DFT results

According to DFT-LDA, rhombohedral MnNi [No. 166] ((0001) biaxial strain, ε = +3%) has a D(E) averaged from about 0.2 eV below to about 0.2 eV above EF of 1.733 states/eV per atom, an avg. Fermi velocity vF of 2.731 10⁵ m/s, a strain energy Es of 33.90 meV atom⁻¹ and a mean in-plane stress σ∥ (positive = tensile) of 16.91 GPa.
At the PBE+D3 level, rhombohedral Ag2BiO6Sb [No. 146] (remark: doubtful: the average over energy may be far from the value at the Fermi level itself, and can even change the other way) shows a D(E) averaged from about 0.2 eV below to about 0.2 eV above EF of 0.150 states/eV per atom.
At the vdW-DF-cx level, orthorhombic CoIrMo [No. 74] shows a D(E) averaged from about 0.2 eV below to about 0.2 eV above EF of 1.410 states/eV per atom.
At the GGA-PBE level, rock salt AsLa [No. 225] ([111] axis strained uniaxially by +1%) (remark: doubtful) shows a D(E) averaged from about 0.2 eV below to about 0.2 eV above EF of 0.089 states/eV per atom.
According to WC, hexagonal Ga2Y [No. 191] has a D(E) averaged from about 0.2 eV below to about 0.2 eV above EF of 0.400 states/eV per atom and an avg. Fermi velocity vF of 6.492 10⁵ m/s.
At the DFT-LDA level, ErPtCu4 [F-43m] shows a D(E) averaged from about 0.2 eV below to about 0.2 eV above EF of 2.184 states/eV per atom, a near-EF spin polarization of -80.30 % and a largest on-site spin moment of 2.528 μ_B.
According to GGA-PBEsol, Ta2Nb3N5 [Immm] (remark: doubtful) has a D(E) averaged from about 0.2 eV below to about 0.2 eV above EF of 0.329 states/eV per atom.
According to r²SCAN+rVV10, a 2D sheet of Ge5Pt3S3Se5 has a D(E) averaged from about 0.2 eV below to about 0.2 eV above EF of 0.369 states/eV per atom.
According to r²SCAN, rhombohedral Al2AsP [No. 166] has a D(E) averaged from about 0.2 eV below to about 0.2 eV above EF of 0.279 states/eV per atom and an avg. Fermi velocity vF of 7.088 10⁵ m/s.
According to r²SCAN, rhombohedral CdLi2Si2Sn [No. 160] (with the lattice vectors of Li2CdSnGe2) has a D(E) averaged from about 0.2 eV below to about 0.2 eV above EF of 0.132 states/eV per atom.
According to PW91, TaNbV2N4 [Pmm2] (+2% biaxial strain in the (001) plane) has a D(E) averaged from about 0.2 eV below to about 0.2 eV above EF of 0.106 states/eV per atom.
According to revTPSS, Fe3MnPt3Ni [P2/m] has a D(E) averaged from about 0.2 eV below to about 0.2 eV above EF of 0.631 states/eV per atom, a near-EF spin polarization of -30.44 % and a largest on-site spin moment of 3.475 μ_B.
At the GGA-PBE level, LuYCo4 [F-43m] shows a D(E) averaged from about 0.2 eV below to about 0.2 eV above EF of 1.107 states/eV per atom, a near-EF spin polarization of -66.21 % and a largest on-site spin moment of 1.118 μ_B.
According to GGA-PBE, hexagonal CaMnS3 [No. 186] (remark: doubtful) has a D(E) averaged from about 0.2 eV below to about 0.2 eV above EF of 0.172 states/eV per atom and a near-EF spin polarization of -44.53 %.
According to WC, cubic CoPb [No. 221] has a D(E) averaged from about 0.2 eV below to about 0.2 eV above EF of 0.756 states/eV per atom, an avg. Fermi velocity vF of 3.819 10⁵ m/s, a near-EF spin polarization of -22.54 % and a largest on-site spin moment of 0.952 μ_B.
At the GGA-PBE level, tetragonal BrCs2I5Pb [No. 107] (remark: doubtful) shows a D(E) averaged from about 0.2 eV below to about 0.2 eV above EF of 0.303 states/eV per atom.
According to r²SCAN, D022 NbPd3 [I4/mmm] has a D(E) averaged from about 0.2 eV below to about 0.2 eV above EF of 0.451 states/eV per atom and an avg. Fermi velocity vF of 4.759 10⁵ m/s.
According to r²SCAN, Sn2GeSi7 [R3m] (+3% biaxial strain in the (0001) plane, other dimensions held) has a D(E) averaged from about 0.2 eV below to about 0.2 eV above EF of 0.026 states/eV per atom, a strain energy Es of 22.98 meV atom⁻¹ and a mean in-plane stress σ∥ (positive = tensile) of 5.050 GPa.
At the r²SCAN+D3(BJ) level, cubic FHg [No. 216] shows a D(E) averaged from about 0.2 eV below to about 0.2 eV above EF of 0.389 states/eV per atom, an avg. Fermi velocity vF of 6.264 10⁵ m/s and a structural energy difference relative to the I4/mmm form of 471.7 meV atom⁻¹.
According to GGA-PBE, a 2D sheet of SeSnTe has a D(E) averaged from about 0.2 eV below to about 0.2 eV above EF of 0.732 states/eV per atom.
According to GGA-PBE, NbCrCN [P3m1] (on the lattice of NbWCN) (remark: doubtful) has a D(E) averaged from about 0.2 eV below to about 0.2 eV above EF of 0.235 states/eV per atom and an avg. Fermi velocity vF of 2.271 10⁵ m/s.
According to GGA-PBEsol, tetragonal GeIrRuSi [No. 99] has a D(E) averaged from about 0.2 eV below to about 0.2 eV above EF of 0.496 states/eV per atom and an avg. Fermi velocity vF of 4.751 10⁵ m/s.
According to GGA-PBE, AlB2-type B2Hf [No. 191] has a D(E) averaged from about 0.2 eV below to about 0.2 eV above EF of 0.094 states/eV per atom.
According to r²SCAN, Hf3PtSi4 [Pm] has a D(E) averaged from about 0.2 eV below to about 0.2 eV above EF of 0.312 states/eV per atom.